DFT results

Within r²SCAN, an In atom (bonded to 5 O; 3.89 Å from the defect) at interstitial H (charge -1; as H on metal; nearest metals Ga at 1.6 Å, Ga at 2.5 Å, In at 2.7 Å, Ga at 3.2 Å and Ga at 3.8 Å) in reduced-density amorphous InGaZnO4 (ρ = 5.24 g cm⁻³) (remark: such values missed their lab check, which had only other elements; a learned potential made the glass; usually not the lowest form at this charge) is found to have a quadrupole coupling C_Q of ¹¹⁵In of -138 MHz and a field-gradient asymmetry η of 0.76.